Task: estimate the r²SCAN result for trigonal Ge5Si (P3m1, trigonal) (under uniaxial strain of +1.6% in the [0001] direction).
Answer: cell parameter a 3.973 Å, c-axis length 9.900 Å, ρ_calc 4.801 g cm⁻³, mean nearest-neighbor separation 2.437 Å, minimum distance from Ge to its nearest neighbors 2.423 Å and distance from Ge to its farthest first-shell neighbor 2.487 Å

Task: estimate the r²SCAN result for monoclinic HfZrSn2S8 (C2/m, monoclinic).
Answer: cell parameter a 12.83 Å, b 7.347 Å, c-axis length 7.350 Å, ρ_calc 4.447 g cm⁻³, mean nearest-neighbor separation 2.554 Å and angle β between the conventional lattice vectors a and c 124.6 deg

Task: estimate the r²SCAN result for InSnSb (P3m1) (+0.75% uniaxial strain along [0001]).
Answer: cell parameter a 4.326 Å, c-axis length 5.484 Å, ρ_calc 6.638 g cm⁻³, mean nearest-neighbor separation 3.023 Å, minimum distance from Sn to its nearest neighbors 2.977 Å and distance from Sn to its farthest first-shell neighbor 3.201 Å

Q: What does r²SCAN give for orthorhombic MgCd3Te4 (Pmm2, orthorhombic)?
A: The cell parameter a is 4.629 Å, the b is 9.243 Å, the c-axis length is 6.521 Å, the ρ_calc is 5.189 g cm⁻³ and the mean nearest-neighbor separation is 2.818 Å.

Measurements on unstrained Cu2CdSiTe4 (stannite, I-42m) find a density of 5.86 g/cm³ (300 K, X-ray). Measurements on unstrained Cu2CdSiTe4 (tetragonal, I-42m) find a = 6.073 Å.
Task: estimate the r²SCAN result for stannite-type Cu2CdSiTe4 ((110) biaxial strain, ε = +3%).
Answer: cell parameter a 6.178 Å, c-axis length 12.21 Å, ρ_calc 5.550 g cm⁻³, mean nearest-neighbor separation 2.620 Å, minimum distance from Cu to its nearest neighbors 2.601 Å and distance from Cu to its farthest first-shell neighbor 2.625 Å

Task: estimate the rVV10 result for triclinic SeOF2 (P1, triclinic) (at p = 3 GPa).
Answer: cell parameter a 3.582 Å, b 4.365 Å, c-axis length 4.484 Å, ρ_calc 3.862 g cm⁻³, mean nearest-neighbor separation 1.720 Å and minimum distance from O to its nearest neighbors 1.619 Å

In experiments on AgIn2 (CuAl2 type, I4/mcm) at ambient pressure, a = 6.883, c = 5.615 Å.
Q: What does r²SCAN give for CuAl2-type AgIn2 (at p = 2 GPa)?
A: The cell parameter a is 6.789 Å, the c-axis length is 5.670 Å, the ρ_calc is 8.577 g cm⁻³, the mean nearest-neighbor separation is 2.901 Å, the minimum distance from In to its nearest neighbors is 2.934 Å and the distance from In to its farthest first-shell neighbor is 2.973 Å.

Q: What does r²SCAN give for tetragonal NaBeP (P4/nmm, tetragonal)?
A: The cell parameter a is 3.760 Å, the c-axis length is 6.667 Å, the ρ_calc is 2.219 g cm⁻³, the mean nearest-neighbor separation is 2.465 Å and the average bond length from P to its 4 closest atoms is 2.261 Å.

Q: What does HSE give for Pb2ZrTiO6 (Cm) (-4.5% biaxial strain in the (010) plane)?
A: The cell parameter a is 5.704 Å, the b is 5.978 Å, the c-axis length is 7.597 Å, the ρ_calc is 8.326 g cm⁻³, the mean nearest-neighbor separation is 1.982 Å and the minimum distance from Ti to its nearest neighbors is 1.822 Å.

Task: estimate the HSE result for tetragonal YScIn2N4 (I4/mmm, tetragonal) (at p = 8 GPa).
Answer: cell parameter a 4.620 Å, c-axis length 9.200 Å, ρ_calc 7.094 g cm⁻³, mean nearest-neighbor separation 2.268 Å, minimum distance from In to its nearest neighbors 2.300 Å and distance from In to its farthest first-shell neighbor 2.312 Å

Task: estimate the r²SCAN result for tetragonal Au2AgZn (P4/mmm, tetragonal).
Answer: cell parameter a 3.022 Å, c-axis length 7.233 Å, ρ_calc 14.26 g cm⁻³ and mean nearest-neighbor separation 2.748 Å

Task: estimate the r²SCAN result for tetragonal NbIn2 (P4/mmm, tetragonal).
Answer: cell parameter a 3.001 Å, c-axis length 7.198 Å, ρ_calc 8.260 g cm⁻³ and mean nearest-neighbor separation 2.900 Å